DFT results

| compound | space group | case | functional | result |
|---|---|---|---|---|
| Lu<sub>1.792</sub>In<sub>0.208</sub>O<sub>3</sub> | Ia-3, #206 | disordered solid solution | r2SCAN | mixing energy per atom (ΔE<sub>mix</sub>) 9.1 meV per atom; enthalpic interaction parameter 0.243 eV per shared site; crystal density 9.26 g/cm³; (V − V<sub>Vegard</sub>)/V<sub>Vegard</sub> 0.1 % |
| Ag<sub>2</sub>SiTe<sub>3</sub> (100) surface | P2<sub>1</sub>/c, #14 | terminated by AgTe over Ag, from the bulk band edges | r²SCAN+rVV10 | IP 5.1 eV |